DFT results

Formula & Case & Theory & Remark & Result \\
\hline
hydroxylated α-cristobalite SiO₂(101) (single silanols, 4.9 OH/nm²) & band of the O-H stretch of OH bonded to Si (one mode per cell) at the reacting site after the step O-HfCl3* + H2O → O-HfCl2(OH)* + HCl (earlier: HfCl4 binds at O-H and loses Cl as HCl), slab model with a cell area of 1.6 nm² & GGA-PBEsol & such values missed their lab check in r2SCAN+rVV10; the product may have lower forms & harmonic vibrational frequency 3670 cm^-1 \\
OH/H-terminated Ge(100)-(2×1) (one of each per dimer, all OH on the same side of the dimer row) & band of the Ge-O stretch of OH bonded to Ge (2 modes per cell) at the reacting site after the step O-H* + SiMe3(NMe2) → O-SiMe3* + HNMe2, slab model with a cell area of 1.3 nm² & rev-vdW-DF2 & the product may have lower forms & intensity-weighted band centre (harmonic) 621 cm^-1 \\